{"compound": "In2Te3 (diindium tritelluride)", "space_group": "No. 164", "method": "r2SCAN+rVV10", "imaginary part of the interband dielectric function at 3 eV": 13, "imaginary part of the interband dielectric function at 5 eV": 9.1}
{"compound": "hexagonal Mn3Ge", "method": "DFT (r2SCAN)", "imaginary part of the interband dielectric function at 3 eV": 14, "imaginary part of the interband dielectric function at 5 eV": 10}